Computed values

crystal  system  method  remark  Si-H bond length in the transition state (breaking bond) [Å]  transition-state imaginary-mode wavenumber with immobile slab atoms, sign dropped [cm-1]  q_ads(TS), net Bader charge [e]  zero-point vibrational energy correction to the forward reaction barrier [eV]
surface reaction SiH₃Cl* → SiH₂Cl* + H* over Si-terminated CoSi₂(111) with a preadsorbed ethylcyclopentadienyl density of 3.4 per nm²  A = 1.49 nm²  rev-vdW-DF2  the layer has a lower arrangement that the search missed; DFT didn't follow the whole path  1.60  70  -0.35  -0.03